| Compound | Symmetry | Case | Theory | Remark | Result |
|---|---|---|---|---|---|
| GaZn3Y | No. 107 | - | r2SCAN+rVV10 | - | ΔH_f -0.5 eV atom⁻¹ |
| Ga2Fe5Si (100) surface | No. 139 | - | r2SCAN meta-GGA | - | E_vac − E_F 4.6 eV |
| V3K2O8 fresnoite | - | - | r2SCAN+U | - | compression modulus 42 GPa |
| Al2Pd3Hf3 | No. 63 | slab: large | r2SCAN meta-GGA | −3.52 eV on another face | r2SCAN-calculated nitrogen adsorption energy ΔE_N -2.28 eV |
| WTe8Se7O32 | No. 1 | - | r2SCAN meta-GGA | - | mass density 4.88 g cm⁻³; decomposition energy ΔE_d (compound minus competing phases) 68 meV atom⁻¹; atomization energy per atom 3.76 eV atom⁻¹ |
| Zn4CdSe5 | No. 119 | - | HSE06 hybrid DFT | - | magnetic moment per atom 0.0 μ_B/atom |
| GeW7S16 | No. 187 | - | HSE06+D3 | - | magnetic moment per atom 0.0 μ_B/atom |
| Ba3NaSbO6 (01-12) surface | No. 167 | - | r2SCAN meta-GGA | - | E_surf 1.0 J/m² |